{"compound": "gas-phase electron-impact dissociative ionization CoOI₂ + e⁻ → I⁺ + CoOI + 2e⁻", "method": "PBE0-D3(BJ)//ωB97X-D3(BJ)", "remark": "not checked against measurements; includes a large, rough spin-orbit shift; a ground state's spin is unsure; an electronic state is unsure", "thermochemical threshold energy at 0 K [eV]": 11.18}
{"compound": "nitrided SiO2 on Si(110)", "system": "Si dangling bond (backed by three Si, a centre of the Pb family) (charge +1; 1.1 Å into the Si from the interface; nearest its centre are Si at 0.0 Å, Si at 2.3 Å and Si at 2.3 Å) in a stack", "method": "PBEsol on HSE06 geometries", "remark": "atoms' shifts narrowly missed their lab check; one small model of the interface", "initial-state Si 2p binding-energy shift caused by the defect (mean over 2 atoms 3.5 Å from the defect's centre) [eV]": 0.42, "initial-state Si 2p binding-energy shift caused by the defect (one atom 3.8 Å from the defect's centre) [eV]": 0.31, "initial-state Si 2p binding-energy shift caused by the defect (one atom 3.9 Å from the defect's centre, the lower in value of 2 sorts there) [eV]": 0.35, "initial-state Si 2p binding-energy shift caused by the defect (one atom 3.9 Å from the defect's centre, the higher in value of 2 sorts there) [eV]": 0.44, "initial-state Si 2p binding-energy shift caused by the defect (one atom 4.0 Å from the defect's centre) [eV]": 0.29, "initial-state Si 2p binding-energy shift caused by the defect (mean over 2 atoms 4.1 Å from the defect's centre, the lower in value of 2 sorts there) [eV]": 0.31}
{"compound": "As vacancy near the interface of Al₂O₃ on cation-terminated In₀.₅Ga₀.₅As(001)", "system": "cation-terminated In₀.₅Ga₀.₅As(001)/Al₂O₃, lower face, interface 2, 4.8 Å inside the In₀.₅Ga₀.₅As, 2 Ga + 2 In site coordination", "method": "HSE06 hybrid DFT", "remark": "one site in one model; this method missed its lab check", "isotropic Ga-69 hyperfine coupling of the atom with the most spin (charge state -2) [MHz]": 886.6}
{"compound": "amorphous In-Ga-Zn oxide (In:Ga:Zn = 2:2:1)", "system": "O atom (bonded to 1 In and 2 Ga; 3.87 Å from the defect) at interstitial H (charge -1; as H on metal; nearest metals Ga at 1.7 Å, Zn at 1.8 Å, Zn at 2.7 Å, Ga at 3.0 Å and Ga at 3.1 Å)", "method": "HSE06 on r2SCAN geometries", "remark": "such values missed their lab check; a learned potential made the glass; usually not the lowest form at this charge", "quadrupole coupling C_Q of ¹⁷O [MHz]": 6.12}